We ran r2SCAN+rVV10 on silanol-terminated alpha-quartz SiO2 (0001) surface (9.7 geminal OH/nm²) after a HF uptake of 0.7 molecules/nm² (surface unit cell of 1.44 nm²) and found that its highest occupied level of the slab (relative to vacuum) is -8.08 eV and its lowest unoccupied level of the slab (relative to vacuum) is -1.65 eV.